With N12, we obtain for Ta substituting for W in WAlO4 (Cmmm) (1 in 4) (remark: doubtful: it includes the strain energy of another functional's geometry) an energy of substitution of -2.60 eV. With BEEF-vdW, we obtain for a (100)-oriented Ru2PrP2 surface (#139) (slab thickness = 8.1 Å) a magnetization M of 0.45 Bohr magnetons per atom. With ωB97X, we obtain for Pb4Rh4Ti3HfLi4 (#215) (remark: doubtful: it includes the strain energy of another functional's geometry) a formation energy referenced to the F-43m phases of LiHfRhPb and LiTiRhPb of 3.735 meV atom⁻¹. Calculations on an Al_Cr center in cubic chromium nitride (Al doping level: 6.25%) with PBEsol (remark: not the ground state) yield a unit-cell parameter a of 4.057 Å, a mean dopant–neighbour distance over the 6 closest atoms of 1.999 Å and a relative change in mean atomic volume of 0.498 %. Calculations on a Pb_Au center in CuAu I (1 out of 16) with HSE06 (remark: doubtful: it includes the strain energy of another functional's geometry) yield an energy of substitution of 0.83 eV. With r2SCAN, we obtain for a Pb_Sn center (7-fold site) in Sn4Pt3 (#166) (Pb doping level: 25%) a unit-cell parameter a of 4.316 Å, a lattice parameter c of 28.54 Å, a mean dopant–neighbour distance over the 7 closest atoms of 2.945 Å and a relative change in mean atomic volume of 3.151 %. Calculations on a Hf_Pu center in B1 plutonium monoselenide (1 out of 16) with PET-OMat-S (machine-learned potential) yield an energy of substitution of 1.79 eV. Calculations on a two-dimensional crystal of Bi2ZnF12 (#2) (layer number N = 1) with r2SCAN+D3(BJ) yield a calculated minimum direct energy gap of 3.082 eV. Calculations on a (100)-oriented MnSc2Ge2 surface (#127) (slab thickness = 6.5 Å) with r2SCAN (remark: not the ground state) yield an electron work function of 3.28 eV. With PBEsol, we obtain for a (101)-oriented Sn4AuPt surface (#123) (slab thickness = 3.8 Å) (remark: doubtful) an electronic density of states near the Fermi level (within about 0.2 eV) of 0.637 states/eV per atom. With optB88-vdW, we obtain for NbIr (P4/mmm) an electronic density of states near the Fermi level (within about 0.4 eV) of 0.858 states/eV per atom. Calculations on Ti3Zr3GeSi2 (#189) with HSE06 (remark: doubtful: it includes the strain energy of another functional's geometry) yield an enthalpy of formation of -0.85 eV/atom. With PBEsol, we obtain for Mg5In4Al (P4/mmm) a minimum optical phonon frequency ω_min at the Γ point (imaginary modes negative) of 28.90 cm⁻¹. With r2SCAN, we obtain for a (100)-oriented CaSr6Ba2 surface (#12) (slab thickness = 18.7 Å) a nearest-neighbor distance averaged over all atoms of 4.190 Å, a separation of the film's two opposite outermost atomic planes of 17.50 Å and a minimum nearest-neighbour distance of 4.096 Å. Calculations on a (100)-oriented CrCuSrAs2 surface (#119) (slab thickness = 6.0 Å) with r2SCAN+rVV10 yield an electron work function of 3.77 eV. Calculations on a (110)-oriented SnSi3C2Ge2 surface (#42) (slab thickness = 4.9 Å) with LDA yield an ionization potential of 4.84 eV. With HSE06, we obtain for a (001)-oriented TcKO3 surface (#11) (slab thickness = 6.5 Å) an ionization potential of 4.67 eV. With PBEsol, we obtain for CdZn3SSeTe2 (#38) a hole effective mass (harmonic mean over directions) of 0.190 mₑ and a formation energy referenced to the Amm2 phases of Cd4SSeTe2 and Zn4SSeTe2 of 5.486 meV atom⁻¹. With PBEsol, we obtain for a V_O[0] center (site 2 of 3) in johachidolite AlCaB3O7 (48-atom supercell, elemental reference states) a formation energy E_f of 6.53 eV. With PBEsol, we obtain for a (110) surface slab of InFeZr2 (roughly 9 angstroms thick, using the ordered phase's crystallographic axes) a unit-cell parameter a of 4.445 Å, a cell length b of 7.520 Å, a nearest-neighbor distance averaged over all atoms of 2.698 Å and a thickness between the outermost atoms of 6.880 Å. With PBEsol0, we obtain for Cd8Se3STe4 (#6) a calculated bandgap energy of 1.50 eV. Calculations on a Ru_Zn center in zinc tungstate (#13) (1 out of 4) with HSE06 yield a calculated max. energy gap near EF of 2.298 eV and a calculated ε(lowest unoccupied) − ε(highest occupied) of 1.775 eV. With MS-B86bl, we obtain for a two-dimensional crystal of ReMo2Se6 (#8) (layer number N = 1) an electronic density of states near the Fermi level (within about 0.2 eV) of 0.461 states/eV per atom. Calculations on Al4CaBaSe4Te4 (#21) with LDA (remark: doubtful: it includes the strain energy of another functional's geometry) yield a formation energy referenced to the Cccm phases of BaAl2Se2Te2 and CaAl2Se2Te2 of 2.136 meV atom⁻¹.